DFT results

With r²SCAN, we obtain for Ag2In3Bi (Fmm2) a lowest optical phonon at the zone centre (negative if imaginary) of 40.51 cm⁻¹. With HSE06+D3(BJ), we obtain for C16H8N2 (P-1) (3 GPa) a computed band gap of 1.8 eV. With HSE, we obtain for A15 Ta3Sn (2 GPa) a density of states within about 0.2 eV of the Fermi level of 0.713 states/eV per atom. Calculations on NbMoAl6 (P4/mmm) (-1.5% uniaxial strain along [001]) with HSE yield a computed band gap of 0.0 eV. With HSE, we obtain for C5FeS5 (C2/c) a computed band gap of 2.8 eV. Calculations on Zr2NiAu (Pmc2_1) with GGA-PBEsol yield a volume of 18 Å³ per atom. With HSE06+BSE, we obtain for CH7N7O4 (Pc) a binding energy of the lowest direct exciton of 3.170 eV. Calculations on InGaCdO4 (R3m) (at the lattice parameters of InGaZnO4) with r2SCAN-L yield a computed smallest direct gap of 1.328 eV.